Simulation summary

crystal	symmetry	theory	remark	formation energy referenced to the Pmmm phases of Co4Al3Ge and Co4In3Ge [meV atom⁻¹]
Co4AlIn2Ge	Pmmm	rVV10	doubtful: it includes the strain energy of another functional's geometry	88.14